DFT (LDA) run on Co solute at the Σ9 (221)[1-10] STGB in fcc Ir, on Ir sites, solute coverage 4.51 atoms/nm² finished: magnetic moment of the Co solute = 1.47 Bohr magnetons